DFT results

Within RPBE ΔSCF on r2SCAN+rVV10 geometries, an N atom (in H7NSi3; bonded to 3 Si, and to W of the surface) of reacted trisilylamine (split into H8NSi3 (on W) and H (on W)) on adsorbate-free W (110) facet (coverage 0.88 per nm²) (remark: its lab check passed, but had no case like this; other products may be lower) is found to have a core-level N 1s binding energy (from the Fermi level, calibrated to one measured line) of 397.40 eV.
Within PBEsol ΔSCF on r2SCAN+rVV10 geometries, an N atom (bonded to 2 C and Al, and to Si of the surface; one of 2 alike) of intact adsorbed Al(NMe2)3 on bare Si(100) slab with p(2×2) dimer buckling (coverage 0.85 per nm²) (remark: its lab check passed, but had no case like this) is found to have a core-level N 1s binding energy (from the vacuum level of the adsorbate-free surface, calibrated to one measured line) of 404.70 eV.
An N atom (in C8H19MoN2; bonded to C and Mo; accepting an H bond from O; one of 2 alike) of the adsorbed product of the step O-Mo(NtBu)2(NMe2)* → O-MoH(NtBu)2* + MeN=CH2 (earlier: Mo(NtBu)2(NMe2)2 binds at O-H and loses NMe2 as HNMe2) on α-cristobalite SiO2(101) with 4.9 Q³ silanols/nm² (coverage 0.61 per nm²) was studied in r2SCAN ΔSCF on r2SCAN+rVV10 geometries (remark: its lab check passed, but had no case like this; the product may have lower forms), where its core-level N 1s binding energy (from the vacuum level of the adsorbate-free surface, calibrated to one measured line) equals 402.92 eV.
Within PBEsol ΔSCF on r2SCAN+rVV10 geometries, an N atom (bonded to 2 C and Sn, and to Mo of the surface; one of 2 alike) of intact adsorbed Sn(NMe2)4 on O(2×1)/Mo(110) with threefold-hollow adsorption at θ_O = 0.5 (coverage 0.89 per nm²) (remark: its lab check passed, but had no case like this) is found to have a core-level N 1s binding energy (from the Fermi level, calibrated to one measured line) of 398.60 eV.
A surface N atom (bonded to 3 Ta, and to Hf of the adsorbate; level with the adsorbate-free surface's top heavy atom) beside the adsorbed product of the step N-H* + HfCl4 → N-HfCl3* + HCl on θ-TaN(0001), with a full layer of NH in the places of the next N (coverage 1.12 per nm²) was studied in RPBE ΔSCF on r2SCAN+rVV10 geometries (remark: its lab check passed, but had no case like this; an idealized termination; the slab is probably too thin, so it may be 0.4 eV off; the product may have lower forms), where its core-level N 1s binding energy (from the Fermi level, calibrated to one measured line) equals 395.82 eV and its core-level N 1s binding-energy shift (relative to the substrate's own line) equals -2.20 eV.
Within PBEsol ΔSCF on r2SCAN+rVV10 geometries, a surface N atom (bonded to 3 H and Al; donating 2 H bonds to N, donating an H bond to O; 0.1 Å below the adsorbate-free surface's top heavy atom) beside reacted hexafluoroacetylacetone (enol) (split into C5HF6O2 (with no bond to the surface) and H (on N)) on NH2/NH3-terminated AlN(0001) (3:1, one adsorbate on each top Al atom) (coverage 1.00 per nm²) (remark: its lab check passed, but had no case like this; the slab has an unscreened polarization field; the slab's own field lowers the top's lines by roughly 0.55 eV against the substrate's; other products may be lower) is found to have a core-level N 1s binding energy (from the vacuum level of the adsorbate-free surface, calibrated to one measured line) of 402.95 eV and a core-level N 1s binding-energy shift (relative to the substrate's own line) of 2.11 eV.
Within PBEsol ΔSCF on r2SCAN+rVV10 geometries, an N atom (bonded to H and 2 C, and to Ru of the surface) of intact adsorbed HNMe2 on 0.25 ML O(hcp)/Ru(0001)-(2×2) (coverage 0.99 per nm²) (remark: its lab check passed, but had no case like this) is found to have a core-level N 1s binding energy (from the Fermi level, calibrated to one measured line) of 399.80 eV.
Within HSE06 ΔSCF on r2SCAN+rVV10 geometries, a surface N atom (bonded to 3 Si; 2.7 Å below the surface's top heavy atom; one of 12 alike) of β-Si3N4(0001) with 6.0 F and 6.0 NH per nm² (remark: its lab check passed, but had no case like this) is found to have a core-level N 1s binding energy (from the vacuum level, calibrated to one measured line) of 402.82 eV.
Within PBEsol ΔSCF on r2SCAN+rVV10 geometries, an N atom (bonded to 2 C and Hf) of intact adsorbed Hf(NMe2)4 on bare, unpassivated amorphous InGaZnO4 (coverage 0.86 per nm²) (remark: its lab check passed, but had no case like this; one small patch, and a learned potential made the glass; partly dissociated, with a bond stretched by over 18%) is found to have a core-level N 1s binding energy (from the vacuum level of the adsorbate-free surface, calibrated to one measured line) of 403.76 eV.
An N atom (in C8H25HfN4; bonded to H, 2 C and Hf; donating an H bond to O) of reacted Hf(NMe2)4 (turned into C8H25HfN4 (with H from the slab, on Hf and O)) on a-HfO2 functionalized with OH at 6.7 groups/nm² (coverage 0.84 per nm²) was studied in PBEsol ΔSCF on r2SCAN+rVV10 geometries (remark: its lab check passed, but had no case like this; one small patch, and a learned potential made the glass; other products may be lower), where its core-level N 1s binding energy (from the vacuum level of the adsorbate-free surface, calibrated to one measured line) equals 404.43 eV.
The mean line of the regular N atoms inside the electrode in a stack of amorphous HfO2 film with TaN(001) top and bottom electrodes and 4.8 × 10¹⁴ cm⁻² of extra oxygen was studied in PBEsol ΔSCF on r2SCAN geometries (remark: one small model of the interface; the stack has a lower, rebuilt form), where its core-level N 1s binding energy (from the Fermi level, calibrated to one measured line) equals 398.30 eV.
Within PBEsol ΔSCF on r2SCAN+rVV10 geometries, an N atom (in C6H6N; bonded to H and C, and to 2 Al of the surface; donating 2 H bonds to O) of the adsorbed product of the step OH* + aniline → NHPh* + H2O on hydroxylated α-Al2O3(0001) termination with 15.3 μ-OH/nm² (coverage 0.73 per nm²) (remark: the product may have lower forms) is found to have a core-level N 1s binding energy (from the vacuum level of the adsorbate-free surface, calibrated to one measured line) of 401.64 eV.
Within r2SCAN ΔSCF on r2SCAN+rVV10 geometries, an N atom (bonded to N and O) of intact adsorbed N2O on adsorbate-free Ir (111) facet (coverage 0.98 per nm²) (remark: at best metastable, as a reacted form is lower) is found to have a core-level N 1s binding energy (from the Fermi level, calibrated to one measured line) of 399.28 eV.
Within PBEsol ΔSCF on r2SCAN+rVV10 geometries, an N atom (bonded to 2 C and Si, and to Cu of the surface) of intact adsorbed SiMe3(NMe2) on adsorbate-free Cu (111) facet (coverage 1.14 per nm²) (remark: its lab check passed, but had no case like this; the hole is probably overscreened in this small cell) is found to have a core-level N 1s binding energy (from the Fermi level, calibrated to one measured line) of 399.06 eV.
Within PBEsol ΔSCF on r2SCAN+rVV10 geometries, a surface N atom (bonded to 5 Ti, and to Hf of the adsorbate; level with the adsorbate-free surface's top heavy atom) beside intact adsorbed Hf(OMe)4 on clean TiN(100) surface (coverage 0.86 per nm²) (remark: its lab check passed, but had no case like this) is found to have a core-level N 1s binding energy (from the Fermi level, calibrated to one measured line) of 397.81 eV and a core-level N 1s binding-energy shift (relative to the substrate's own line) of 0.38 eV.
Within r2SCAN ΔSCF, the mean line of the regular N atoms inside the electrode in a stack of amorphous Al2O3 film with TaN(001) top and bottom electrodes and 4.8 × 10¹⁴ cm⁻² of extra oxygen (remark: one small model of the interface; the stack has a lower, rebuilt form) is found to have a core-level N 1s binding energy (from the Fermi level, calibrated to one measured line) of 398.15 eV.